crystal	symmetry	theory	remark	formation enthalpy [eV per atom]	measured
CuSe (copper(II) selenide)	F-43m	rev-vdW-DF2	-	-0.1	CuSe (α, P63/mmc): formation enthalpy -39.5 kJ/mol (298 K)
B2 titanium aluminide	Pm-3m	PET-OMat-S (machine-learned potential)	-	-0.3	TiAl (P4/mmm): formation enthalpy -72.8 kJ/mol (298 K)
NbZr2TiSi8	Amm2	LAK	doubtful: it includes the strain energy of another functional's geometry	-0.4	-
TaPtS4	P2/m	DFT (LDA)	doubtful: it includes the strain energy of another functional's geometry	-0.7	-
Au3PdSn4	P-3m1	MACE-MPA-0 (machine-learned potential)	-	-0.3	-
InSc2N3	Immm	PET-OMat-S (machine-learned potential)	-	-1.2	-
ErNbC2	R-3m	DFT (r2SCAN)	doubtful: it includes the strain energy of another functional's geometry	-0.6	-
LaRe2SiC	Cmcm	DFT-PBE	-	-0.4	-